intermetallic CoAl (space group Pm-3m) (fixed RhAl cell) was studied in PBE (remark: doubtful), where its net magnetization equals 0.03 μ_B/atom. Within SevenNet-0 (machine-learned potential), SiC (space group P-6m2) is found to have a ΔHf of 0.89 eV per atom. As measured, SiC (cubic, beta, F-43m) has a formation enthalpy of -65.3 kJ/mol, or -0.338 eV/atom (298.15 K).